optB88-vdW//r2SCAN+rVV10 run on model SiOCH: methylated a-SiO2, 2.8 Si-CH3 nm⁻², 1.4 OH nm⁻², inhibitor layer of dichlorodimethylsilane (bound by SiMe2Cl2 + H* → SiC2H6Cl* + HCl), cell footprint 1.45 nm² (remark: r2SCAN+rVV10 missed its lab check on layers' densities and losses; another form might fill its gaps; one patch of a glass that a learned potential made; the slab may have a lower form; this layer may not form) finished: saturation coverage θ_sat (filled until no sites remain or further molecules gain over 0.5 eV less than the first) = 0.7 molecules per nm²
ωB97M(2)//PBE0-D3(BJ) run on gas-phase reaction GaH3 → GaH + H2 (remark: not checked against measurements) finished: heat of reaction at 298 K (ΔH, negative if exothermic) = 74.2 kJ/mol
transition-state theory on ωB97M-V//r2SCAN+rVV10 run on amorphous Si3N4 with 4.3×10¹⁴ cm⁻² NH2 and 4.3×10¹⁴ cm⁻² NH, reaction N-H* + MoO2(acac)2 → N-MoO2(acac)* + Hacac (MoO2(acac)2 = bis(acetylacetonato)dioxomolybdenum), surface cell area 2.33 nm², p = 10 Pa (remark: not checked against measurements; its edge-sharing tetrahedra may be unusually reactive; one patch of a glass that a learned potential made; the slab has a lower form) finished: Arrhenius-form activation energy for release of the gaseous product from the surface at 250 °C = 0.73 eV, base-10 logarithm of the product desorption rate constant in s⁻¹ at 250 °C = 11.3
DFT-r2SCAN run on an O vacancy holding one H in amorphous In-Ga-Zn oxide (In:Ga:Zn = 3:1:1), charge -1, with H bonded to Zn at 1.80 Å, In at 1.93 Å, and 2.59 Å from the nearest O (remark: a learned potential made the glass; this method's wavenumbers just missed their lab check) finished: ω_max of H (harmonic) = 1348 cm-1, QB(H) = -0.48 e
RPBE run on substitutional Si at the Al site of the Σ5 (210)[001] symmetric tilt grain boundary in CsCl-type NiAl, one segregated atom for every 0.73 nm² of boundary (remark: not checked against measurements) finished: ΔW_sep per solute atom (Rice-Wang), solute at the most stable site of either fracture surface, negative for embrittlement = -0.12 eV
DFT-r2SCAN run on interstitial H in amorphous In-Ga oxide (In:Ga = 1:1), 180-atom sample no. 4, Fermi level at the conduction band minimum, against ½H2 (remark: a learned potential made the glass; not checked against measurements; includes a lasting rearrangement of the glass) finished: energy of formation at the most favourable site as a hydroxyl group with two neighbouring trapped electrons (charge -1) = -0.46 eV
transition-state theory on rev-vdW-DF2//r2SCAN+rVV10 run on model native oxide of Cu: Cu2O(100), bridging OH coverage 5.6 per nm², reaction O-H* + Hf(NMe2)4 → O-Hf(NMe2)3* + HNMe2 (Hf(NMe2)4 = tetrakis(dimethylamido)hafnium) at a full inhibitor layer of 3-hexyne (bound by hexyne + H* → C6H11*; 2.8 per nm²), surface cell area 1.43 nm², p = 10 Pa (remark: not checked against measurements; with estimated vibrations) finished: activation energy of the reaction from the adsorbed state, from the local Arrhenius slope at 250 °C = 2.14 eV, log10 of the first-order rate constant for reaction of the adsorbed species, in s⁻¹, at 250 °C = -10.7, log10 of the backward rate constant (s⁻¹) at 250 °C = 13.0, log10 of the reaction probability at 250 °C = -26.1
r2SCAN+rVV10 on rescaled rev-vdW-DF2 geometries run on one Al atom filling a single Ni vacancy 1.7 Å beneath the Ni/Si-terminated (111) facet of NiSi, lattice parameters b < a < c (remark: the same calculation in rev-vdW-DF2 missed its lab check on pure metals; metastable, as a structure with a displaced host atom lies lower) finished: ΔE for host + Al(s) → host with Al replacing one Ni + Ni(s, ferromagnetic) = 1.59 eV, segregation energy relative to the equivalent site 4.0 Å below the surface (negative if this site is favored) = -0.44 eV
DFT-r2SCAN run on O vacancy in the vicinity of the a-InGa3Zn2O8/a-Al2O3 interface, 0.8 Å into the amorphous InGa3Zn2O8 from interface 2, total charge 0, reaction: the O vacancy + H2 → 2 H on its cations (remark: one path at one site in one model; only H's modes are counted; not checked against measurements) finished: zero-point energy of the transition state minus that of the reactant state, with hydrogen = -0.064 eV, forward-barrier shift from zero-point motion with deuterium = -0.045 eV, zero-point correction to the reverse barrier with hydrogen = -0.039 eV, ΔE_ZPE,rev (D) = -0.027 eV, ZPE correction to the reaction energy (H) = -0.026 eV, zero-point energy contribution to ΔE of reaction, with deuterium = -0.018 eV
r2SCAN-D4//ωB97X-D3(BJ) run on reaction RuFCl(g) → RuF(g) + Cl(g) (remark: not checked against measurements) finished: BDE(0 K) = 4.50 eV
r2SCAN+rVV10 run on free-standing (010) slab of polar orthorhombic (Pca21) HfO2 with 6 cation layers, c as the polar axis, uptake of 4 H2O per surface in a 26 Å² cell (remark: not checked against measurements; some molecules are loosely bound and turn easily; sensitive to the arrangement of H; the k-mesh can miss a band edge) finished: mean electron affinity χ of the two faces, referenced to the bulk conduction band minimum = 2.84 eV
PBEsol ΔSCF on r2SCAN+rVV10 geometries run on bare (0001)-oriented ruthenium surface, C atom (bonded to O and W, and to 2 Ru of the surface) of intact adsorbed W(CO)6, 0.99 nm⁻² coverage (remark: its lab check passed, but had no case like this; at best metastable, as a reacted form is lower) finished: Fermi-referenced C 1s XPS binding energy calibrated to a single measured peak = 285.54 eV